First-principles data

| compound | space group | method | smallest separation between any aluminum atom and another atom [angstrom] |
|---|---|---|---|
| Mg2Al | P21/m | r²SCAN | 2.754 |